{"compound": "unsupported 2-cation-layer (010) slab cleaved from ferroelectric o-HfO2 (Pca21)", "system": "P ∥ c, 2 × (O → 2 F) per face, 26 Å² cell", "method": "r2SCAN+rVV10", "remark": "not checked against measurements; the film left that phase as it relaxed, and what it became depends on the search", "percentage change from bulk in the separation of cation layers 1 and 2 (labelled from the surface inwards, mean of upper and lower faces) [%]": 20.4}
{"compound": "freestanding (010)-oriented monoclinic Hf0.5Zr0.5O2 (P21/c) thin film with a thickness of 6 cation layers", "system": "alternating Hf and Zr planes, 1 O per surface per 27 Å² cell replaced by 2 F each", "method": "r2SCAN+rVV10", "remark": "not checked against measurements", "relative change in interlayer spacing from the bulk value for cation layers 1 and 2 (layer 1 at the face with the higher vacuum level) [%]": -0.1, "relative change in interlayer spacing from the bulk value for cation layers 2 and 3 (layer 1 at the face with the higher vacuum level) [%]": 0.4, "relative change in interlayer spacing from the bulk value for cation layers 3 and 4 (layer 1 at the face with the higher vacuum level) [%]": -0.1, "relative change in interlayer spacing from the bulk value for cation layers 4 and 5 (layer 1 at the face with the higher vacuum level) [%]": 0.1, "relative change in interlayer spacing from the bulk value for cation layers 5 and 6 (layer 1 at the face with the higher vacuum level) [%]": 0.0}